Computed values

crystal & symmetry & system & theory & nearest-neighbor Ge–Ga distance (4 Ga atoms) [Å] & longitudinal force constant Φ$_{L}$(Ge–Ga) for the 4 Ga atoms nearest to Ge [eV/Å²] \\
\hline
zinc-blende GaP & F-43m & Ge on P's site, charge -1 & DFT-HSE06 & 2.37 & 8.7 \\